* scheelite-type barium tungstate (I4_1/a, No. 88), +2% isotropic strain within the (100) plane: TASK calculated band gap 5.89 eV
* MoS8Sn2W (P3m1, No. 156): MACE-MPA-0+D3(BJ) (machine-learned potential) Hill shear modulus 32.11 GPa, Hill Young's modulus EH 81.12 GPa, C11 171.5 GPa, C12 57.02 GPa, C13 5.44 GPa, C33 85.08 GPa